DFT results

Within RPBE on rescaled r²SCAN geometries, cleavage through a sheet of Pd on Cu sites in the (111) plane of copper (Cu) (space group Fm$\bar{3}$m, #225) (Γ_Pd = 4.52 nm⁻² (1 per 4 primitive 2D cells), cell charge q = 0, cleaved between atomic planes spaced by 2.06 Å) (remark: not checked against measurements) is found to have a change in the rigid work of separation per Pd atom (from the pure crystal's) of -0.07 eV, a peak traction (in rigid separation, estimated at r2SCAN's peak opening) of 17.4 GPa and a relative change in the peak traction (from the pure crystal's, estimated at r2SCAN's peak opening) of 0.4 %.